Calculations on Mg$_{4}$Pb$_{4}$TeS$_{3}$Se$_{4}$ [P1] with DFT-HSE06 yield a hole effective mass m$_{h}$* harmonically averaged over directions of 0.340 m_0 and a formation energy referenced to the C2/m phases of MgPbSSe and MgPbTeSe of 8.909 meV/atom.
With HSEsol, we obtain for AuCu$_{5}$ [P-62m] a theoretical electronic band gap of 0.00 eV.